Calculated properties

When Sb2Te3 (R-3m) (at 8 GPa) is calculated with PBE+D3(BJ), the lowest optical phonon at the zone centre (negative if imaginary) is 67.93 cm⁻¹.
When Zr4MoN5 (R-3m, rhombohedral) is calculated with MACE-MPA-0 (machine-learned potential), the lowest optical phonon at the zone centre (negative if imaginary) is 39.78 cm⁻¹.
When SnSi7C8 (P3m1, trigonal) (-3% uniaxial strain along [0001]) is calculated with PBEsol, the lowest optical phonon at the zone centre (negative if imaginary) is 76.46 cm⁻¹, the mean electronic relative permittivity is 7.455, the long-wavelength refractive index (mean over directions) is 2.730 and the birefringence (extraordinary less ordinary index) is 0.046.
We ran MACE-MPA-0 (machine-learned potential) on Sn2ZrPbO6 (Fm-3m) and found that its lowest optical phonon at the zone centre (negative if imaginary) is -231.9 cm⁻¹.
We ran PBE on Li2NbAsO6 (R3, rhombohedral) and found that its lowest optical phonon at the zone centre (negative if imaginary) is 151.9 cm⁻¹.
When orthorhombic tridymite (SiO2) (C2221) (+1.6% uniaxial strain along [100], other dimensions held) is calculated with non-SCC DFTB (tight binding), the lowest optical phonon at the zone centre (negative if imaginary) is 52.39 cm⁻¹.
We ran PET-OMat-S (machine-learned potential) on ZnSiN2 (P3m1) (+2.4% biaxial strain in the (0001) plane, other dimensions held) and found that its lowest optical phonon at the zone centre (negative if imaginary) is 182.5 cm⁻¹.
We ran PBE on Ba2TiTaO6 (P4/mmm, tetragonal) and found that its lowest optical phonon at the zone centre (negative if imaginary) is 100.1 cm⁻¹.